Calculated properties

PBE0-D3(BJ) on r2SCAN+rVV10 geometries predicts that the reaction Ti-O + CH3OH → Ti-OCH3 + H-O of one molecule with one Ti-O bond in amorphous phase of TiO2 (attack at the Ti of one TiO6 unit, 1.97 Å bond taken as typical, leaving O shared by 3 Ti at 102° and 145° to this bond) (remark: not checked against measurements; a learned potential made the glass; other bonds change too; the search is unsure in glasses with a metal) has an energy of the molecule beside the bond before it reacts (relative to the free gas and the empty glass) of 1.47 eV.

r2SCAN on r2SCAN+rVV10 geometries gives the reaction B-O + H2 → B-H + H-O of one molecule with one B-O bond in borosilicate glass (Si30B8O72 model, Si:B = 15:4) (local environment of one typical 1.36 Å bond: 3 O around the attacked B, 1 B and 1 Si around the departing O, with a 149° bond angle at the latter) (remark: not checked against measurements; the glass is a bond-switching model) an energy of the molecule beside the bond before it reacts (relative to the free gas and the empty glass) of 0.00 eV.

rev-vdW-DF2 on r2SCAN+rVV10 geometries gives the reaction Zn-O + HF → Zn-F + H-O of one molecule with one Zn-O bond in amorphous Zn2SiO4 (at one 2.05 Å bond picked as typical, with the attacked Zn bonded to 4 O, and the leaving O to 1 Si and 2 Zn at angles of 104° and 116° to the bond) (remark: not checked against measurements; a learned potential made the glass; the search is unsure in glasses with a metal) an energy of the molecule beside the bond before it reacts (relative to the free gas and the empty glass) of -0.11 eV.

r2SCAN+rVV10 gives the reaction Sn-O + H2O → Sn-OH + H-O of one molecule with one Sn-O bond in amorphous phase of SnO2 (single site chosen for a low-energy product: bond length 1.97 Å, Sn under attack with 5 O neighbors, departing O with 2 Sn neighbors and a bond angle of 142°) (remark: not checked against measurements; a learned potential made the glass; other bonds change too; the search is unsure in glasses with a metal) an energy of the molecule beside the bond before it reacts (relative to the free gas and the empty glass) of -0.81 eV.

r2SCAN+rVV10 predicts that the reaction Si-O + HBr → Si-Br + H-O of one molecule with one Si-O bond in Si36F8O68 model of FSG (SiOF) containing 7 atom % F (one representative site, d(Si–O) = 1.62 Å, ∠Si–O–Si = 142°, attacked Si bound to 4 O, leaving O to 2 Si) (remark: not checked against measurements; the glass is a bond-switching model) has an energy of the molecule beside the bond before it reacts (relative to the free gas and the empty glass) of -0.45 eV.

PBE0-D3(BJ) on r2SCAN+rVV10 geometries predicts that the reaction B-N + CH3OH → B-OCH3 + H-N of one molecule with one B-N bond in a-SiBCN (8 at.% H, Si28B24N54C8H10 supercell) (for one 1.44 Å bond taken as typical, between an attacked B with 2 N and 1 C nearest neighbours and a leaving N with 2 B and 1 Si at 117° and 121° to the bond) (remark: not checked against measurements; the glass is a bond-switching model; other bonds change too; this glass's gap and easiest reactions may be those of defects; counted from a lower form of the glass) has an energy of the molecule beside the bond before it reacts (relative to the free gas and the empty glass) of -0.62 eV.

r2SCAN+rVV10 predicts that the reaction Si-O + HCl → Si-Cl + H-O of one molecule with one Si-O bond in amorphous SiOₓ with x = 1.75 (modelled as Si40O70) (at one 1.63 Å bond picked as typical, with the attacked Si bonded to 4 O, and the leaving O to 2 Si at an angle of 137° to the bond) (remark: not checked against measurements; the glass is a bond-switching model) has an energy of the molecule beside the bond before it reacts (relative to the free gas and the empty glass) of -0.27 eV.

r2SCAN on r2SCAN+rVV10 geometries predicts that the reaction Mg-O + NH3 → Mg-NH2 + H-O of one molecule with one Mg-O bond in amorphous phase of CaMgSi2O6 (typical Mg–O bond of 1.96 Å, with 4 O around the attacked Mg and 1 Si, 1 Mg and 1 Ca on the leaving O, at angles of 104° and 127° to the bond) (remark: not checked against measurements; a learned potential made the glass; other bonds change too; the search is unsure in glasses with a metal) has an energy of the molecule beside the bond before it reacts (relative to the free gas and the empty glass) of 0.28 eV.

r2SCAN on r2SCAN+rVV10 geometries gives the reaction Se-Se + H2O → Se-OH + H-Se of one molecule with one Se-Se bond in amorphous phase of As2Se3 (at one 2.46 Å bond picked for a low transition state, with the attacked Se bonded to 1 As and 1 Se, and the leaving Se to 1 As and 1 Se at an angle of 80° to the bond) (remark: not checked against measurements; a learned potential made the glass) an energy of the molecule beside the bond before it reacts (relative to the free gas and the empty glass) of -0.03 eV.

PBE0-D3(BJ) on r2SCAN+rVV10 geometries predicts that the reaction Si-O + HBr → Si-Br + H-O of one molecule with one Si-O bond in organosilica glass (SiCOH) with Si:CH3 = 3:1 (model composition Si30C10O55H30) (at one 1.63 Å bond selected for a low product energy, attacked Si coordinated by 3 O and 1 C, leaving O by 2 Si, Si–O–Si angle 151°) (remark: not checked against measurements; the glass is a bond-switching model) has an energy of the molecule beside the bond before it reacts (relative to the free gas and the empty glass) of 0.07 eV.

r2SCAN+rVV10 gives the reaction Si-C + H2S → Si-SH + H-C of one molecule with one Si-C bond in amorphous SiC:H with a hydrogen content of 42 at.% (simulation cell Si40C44H60) (at one 1.89 Å Si–C bond chosen for a low-energy product, with the attacked Si bonded to 4 C and the leaving C bonded to 1 H and 3 Si at 84°, 113° and 116° to the bond) (remark: not checked against measurements; the glass is a bond-switching model) an energy of the molecule beside the bond before it reacts (relative to the free gas and the empty glass) of 0.16 eV.

r2SCAN on r2SCAN+rVV10 geometries gives the reaction Si-O + HF → Si-F + H-O of one molecule with one Si-O bond in amorphous La2Si2O7 (at one 1.64 Å bond picked for a low product, with the attacked Si bonded to 4 O, and the leaving O to 1 Si and 2 La at angles of 96° and 108° to the bond) (remark: not checked against measurements; a learned potential made the glass; other bonds change too; the search is unsure in glasses with a metal) an energy of the molecule beside the bond before it reacts (relative to the free gas and the empty glass) of -0.66 eV.